Calculated properties

Formula, Space group, measured, Theory, K_0 [GPa]
Ag3Cl2F, I4/mmm, -, DFT-PBE, 42
MgCoF4, Cmmm, -, DFT-PBEsol, 104
La2Ni4SiGe3, Amm2, -, PET-OMat-S (machine-learned potential), 105
fergusonite YNbO4, C2/c, -, DFT-r2SCAN, 151
Ta2W2Mo, Fmm2, -, PET-MAD-S 1.6 (machine-learned potential), 182
Ta3ZrNb2Sn2, Pmm2, -, PET-MAD-S 1.6 (machine-learned potential), 139
ZrSiC2, P6_3mc, -, MACE-MPA-0 (machine-learned potential), 147
YInScAlO6, R3, -, MACE-MPA-0 (machine-learned potential), 155
InAlSSe, Pm, -, MACE-MPA-0+D3(BJ) (machine-learned potential), 32
CdAlGaTe4, I-4, -, DFT (LDA), 35
Pd3PtGe2Si2, Pm, -, PET-MAD-S 1.6 (machine-learned potential), 139
In2B3N5, Imm2, -, PET-OMAD-S (machine-learned potential), 238
WO3, P4/nmm, WO3 (P21/c): bulk modulus = 27 GPa, DFT-r2SCAN, 165
ordered Sc0.5In0.5N, P4/mmm, -, LAK, 185
CoPtAuCu, Pmm2, -, EAM (force field), 187
TiCrC2, R-3m, -, SevenNet-l3i5 (machine-learned potential), 251